DFT results

We ran harmonic transition-state theory on RPBE//rev-vdW-DF2 on the reaction Ni(CH2CHCH2)(Cp)* → Ni(CH2CCH2)(Cp)* + H* on Ni-terminated δ-Ni2Si(100) (axes b < a < c) precovered with 13.4 Si per nm² (surface cell area 1.05 nm²) (remark: the surface itself rearranges; may be too fast, as any rise to the separated fragments isn't counted) and found that its decadic logarithm of the forward rate coefficient in s⁻¹ at 200 °C is -10.2, its decadic logarithm of the forward rate coefficient in s⁻¹ at 300 °C is -6.0, its decadic logarithm of the forward rate coefficient in s⁻¹ at 400 °C is -3.0 and its common logarithm of the reaction probability per molecule striking the surface from the gas at 300 °C is -16.4.

We ran harmonic transition-state theory on RPBE//rev-vdW-DF2 on *HCOOH → *CHOH + *O on CO*-precovered Mo(110), 10.7 CO* nm⁻² (surface cell area 1.12 nm²) (remark: the reactant is unbound in this method, so this means little) and found that its decadic logarithm of the forward rate coefficient in s⁻¹ at 200 °C is -0.5, its decadic logarithm of the forward rate coefficient in s⁻¹ at 300 °C is 1.8 and its decadic logarithm of the forward rate coefficient in s⁻¹ at 400 °C is 3.4.

When the dissociation of adsorbed SiH₃CH₃ into adsorbed CH₃ and SiH₃ on the Ni/Si-terminated NiSi(111) surface bearing 1.7 CH₂CHCH₂ per nm² (surface cell area 1.16 nm²) is calculated with harmonic transition-state theory on optB88-vdW//rev-vdW-DF2 (remark: the same calculation in rev-vdW-DF2 missed its lab check on clean surfaces' barriers), the decadic logarithm of the forward rate coefficient in s⁻¹ at 200 °C is -1.1, the decadic logarithm of the forward rate coefficient in s⁻¹ at 300 °C is 0.9, the decadic logarithm of the forward rate coefficient in s⁻¹ at 400 °C is 2.2, the log10(k_rev/s⁻¹) at 300 °C, per site at unit coverages is -8.8 and the log10(reaction probability per collision from the gas) at 300 °C, site blocking by the layer ignored is -10.4.

When CH₃OH* → CH₃O* + H* on Ru(101̄5) precovered with 2.2 tmm nm⁻² (1.35 nm² cell, tmm: trimethylenemethane) is calculated with harmonic transition-state theory on rev-vdW-DF2 (remark: this method missed its lab check on clean surfaces' barriers; the layer rearranges into a lower form than its reference; the layer has a lower arrangement that the search missed; counts from the reactant's rearranged layer; the top may be too high, as its layer is in a higher form than the reactant's; the search may have missed a lower arrangement of the layer), the decadic logarithm of the forward rate coefficient in s⁻¹ at 200 °C is 9.6, the decadic logarithm of the forward rate coefficient in s⁻¹ at 300 °C is 10.2, the decadic logarithm of the forward rate coefficient in s⁻¹ at 400 °C is 10.6 and the log10(k_rev/s⁻¹) at 300 °C, per site at unit coverages is 1.9.

We ran harmonic transition-state theory on optB88-vdW//rev-vdW-DF2 on Rh(CH₂CHCH₂)₃(a) → Rh(CH₂CHCH₂)₂(CH₂CHCH)(a) + H(a) on the Rh(111) surface with a preadsorbed oxygen density of 10.2 atoms/nm² (surface cell area 1.57 nm²) (remark: the same calculation in rev-vdW-DF2 missed its lab check on clean surfaces' barriers; an adsorbed state may be short-lived; may be too fast, as any rise to the separated fragments isn't counted) and found that its decadic logarithm of the forward rate coefficient in s⁻¹ at 200 °C is 5.7, its decadic logarithm of the forward rate coefficient in s⁻¹ at 300 °C is 7.0 and its decadic logarithm of the forward rate coefficient in s⁻¹ at 400 °C is 7.9.

We ran harmonic transition-state theory on rev-vdW-DF2 on WOCl₄* dissociation into WOCl₃* and Cl* on the Si-terminated (112) surface of tetragonal WSi₂ with 5.6 preadsorbed I atoms per nm² (surface cell area 1.24 nm²) (remark: this method missed its lab check on clean surfaces' barriers; the surface itself rearranges; the layer rearranges into a higher form than its reference, and a lower one may exist; the layer has a lower arrangement that the search missed; the barrier may be too high, as the path starts above the reactants' lowest state; the saddle has no imaginary mode on a rigid slab; may include a further rebuilding of the surface; may be too fast, as any rise to the separated fragments isn't counted) and found that its decadic logarithm of the forward rate coefficient in s⁻¹ at 200 °C is 3.5, its decadic logarithm of the forward rate coefficient in s⁻¹ at 300 °C is 5.0 and its decadic logarithm of the forward rate coefficient in s⁻¹ at 400 °C is 6.1.

When the reaction Al(CH3)3* → Al(CH3)2* + CH3* on Al-terminated Al3Ta(110) precovered with 15.1 F per nm² (1.4 nm² cell) is calculated with harmonic transition-state theory on r2SCAN+rVV10//rev-vdW-DF2 (remark: the same calculation in rev-vdW-DF2 missed its lab check on clean surfaces' barriers; the surface itself rearranges; the layer rearranges into a lower form than its reference; the layer has a lower arrangement that the search missed; counts from the reactant's rearranged layer; the top may be too high, as its layer is in a higher form than the reactant's; the search may have missed a lower arrangement of the layer; may include a further rebuilding of the surface; the path may rise further; only an estimate, as no saddle converged; may be too fast, as any rise to the separated fragments isn't counted), the decadic logarithm of the forward rate coefficient in s⁻¹ at 200 °C is 5.5, the decadic logarithm of the forward rate coefficient in s⁻¹ at 300 °C is 6.8 and the decadic logarithm of the forward rate coefficient in s⁻¹ at 400 °C is 7.6.

We ran harmonic transition-state theory on RPBE//rev-vdW-DF2 on the reaction Cu(Cp)* + H* → Cu* + CpH* on Al/Cu-terminated θ-CuAl2(101) (remark: the saddle is only one stage's, and another may be higher; DFT didn't follow the whole path) and found that its common logarithm of the rate constant of the forward reaction in s⁻¹ per site, at 200 °C and unit coverages is 4.9, its common logarithm of the rate constant of the forward reaction in s⁻¹ per site, at 300 °C and unit coverages is 6.4, its common logarithm of the rate constant of the forward reaction in s⁻¹ per site, at 400 °C and unit coverages is 7.4 and its log10(k_rev/s⁻¹) at 300 °C, per site at unit coverages is 12.2.